First-principles data

[vdW-DF2] La6RhZn2 in P-62m, neutral Zn vacancy, 27-atom cell: electronic DOS in a window of about ±0.4 eV centered on the Fermi energy = 1.323 states/eV per atom
[HSE06] BaOsBiO6 in P312: electronic DOS in a window of about ±0.4 eV centered on the Fermi energy = 0.193 states/eV per atom, spin polarization ratio near the Fermi energy = 98.39 %, largest local spin magnetic moment μ_spin = 0.709 μB
[vdW-DF-cx] Zn5Sc6Si in No. 65, neutral scandium-on-zinc antisite (Sc(Zn)) (site 2 of 3), supercell of 36 atoms: electronic DOS in a window of about ±0.4 eV centered on the Fermi energy = 0.853 states/eV per atom
[PBEsol] Si3C2Ge in Pmn21, neutral C interstitial, 24-atom cell: electronic DOS in a window of about ±0.4 eV centered on the Fermi energy = 0.158 states/eV per atom
[HSE06] InNb6S8 in No. 143, selenium substitutional on sulfur (Se(S)) (site 4 of 4), Se doping level: 12.5%: electronic DOS in a window of about ±0.4 eV centered on the Fermi energy = 0.177 states/eV per atom
[r2SCAN] Pt2NiCu5 in Pbam, neutral Cu-on-Ni antisite, 32-atom cell: electronic DOS in a window of about ±0.4 eV centered on the Fermi energy = 0.636 states/eV per atom
[BEEF-vdW] D022 Pt3V in No. 139, tin substitutional on vanadium (Sn(V)), 1 out of 9: electronic DOS in a window of about ±0.4 eV centered on the Fermi energy = 0.923 states/eV per atom, spin polarization ratio near the Fermi energy = 18.95 %, total spin magnetic moment of the cell = 4.205 μB, largest local spin magnetic moment μ_spin = 0.813 μB
[HSE06] CoPtO2 delafossite, lithium substitutional on cobalt (Li(Co)), 1 out of 7: electronic DOS in a window of about ±0.4 eV centered on the Fermi energy = 0.198 states/eV per atom
[r2SCAN] Al2PAs in R-3m, neutral As-on-P antisite, 32-atom cell: electronic DOS in a window of about ±0.4 eV centered on the Fermi energy = 0.281 states/eV per atom
[r2SCAN] GaCr2C MAX phase, molybdenum substitutional on gallium (Mo(Ga)), 1 out of 8 (remark: doubtful: the cells may be in different spin or electronic states, so their differences needn't come from the stated change): electronic DOS in a window of about ±0.4 eV centered on the Fermi energy = 0.788 states/eV per atom, total spin magnetic moment of the cell = 29.15 μB
[r²SCAN+D3(BJ)-ATM] MoW2Ta in No. 99, neutral tantalum-on-tungsten antisite (Ta(W)) (8-fold site), supercell of 32 atoms: electronic DOS in a window of about ±0.4 eV centered on the Fermi energy = 0.423 states/eV per atom
[HSE06] Ni3RuSi8 in No. 69, neutral nickel vacancy (V(Ni)) (site 2 of 2), supercell of 24 atoms: electronic DOS in a window of about ±0.4 eV centered on the Fermi energy = 0.191 states/eV per atom
[PBEsol] InNi4Gd in No. 216: electronic DOS in a window of about ±0.4 eV centered on the Fermi energy = 0.777 states/eV per atom, spin polarization ratio near the Fermi energy = 1.14 %, largest local spin magnetic moment μ_spin = 6.951 μB
[PBEsol] NiPt2La in No. 12, yttrium substitutional on lanthanum (Y(La)) (20-fold site), 1 out of 9: electronic DOS in a window of about ±0.4 eV centered on the Fermi energy = 0.774 states/eV per atom, spin polarization ratio near the Fermi energy = -4.79 %, total spin magnetic moment of the cell = 1.787 μB, largest local spin magnetic moment μ_spin = 0.191 μB
[r2SCAN] PdNi3GeSi3 in R3, neutral Ni vacancy, 32-atom cell (remark: doubtful: the average over energy may be far from the value at the Fermi level itself, and can even change the other way): electronic DOS in a window of about ±0.4 eV centered on the Fermi energy = 0.366 states/eV per atom
[r2SCAN] Ga13C2 in No. 166: electronic DOS in a window of about ±0.4 eV centered on the Fermi energy = 0.287 states/eV per atom, shear modulus (VRH average) = 36.02 GPa, aggregate Young's modulus Y (VRH) = 93.27 GPa, elastic stiffness constant C11 = 120.8 GPa, elastic stiffness constant C12 = 51.15 GPa, elastic stiffness constant C13 = 49.23 GPa